transition-state theory on r2SCAN+rVV10 (no better than guessing on published processes) gives the initial uptake of bis(ethylcyclopentadienyl)ruthenium after the inhibitor trimethoxy(propyl)silane (100 Pa; a layer with a one-molecule gap in each cell wherever it stays) on amorphous WO3 with 4.1 OH per nm² (a model of tungsten's native oxide) versus methylated amorphous SiO2 (a model of SiOCH), with 2.8 Si-CH3 and 1.4 OH per nm² (p_precursor = 10 Pa) (remark: this method missed its lab check on sticking probabilities; first steps on ideal surfaces, not a film's selectivity; one patch of a glass that a learned potential made; the limits are for a further step that takes 1 s or no time; the slab may have a lower form; this approach missed its lab check on selectivity; uptake on SiOCH may be too high; uptake on oxidised W is rough) a lower bound on log10 of the oxidized W:SiOCH uptake-rate ratio at 150 °C of 7.8 and a log10(rox-W/r_SiOCH) upper bound (150 °C) of 11.7.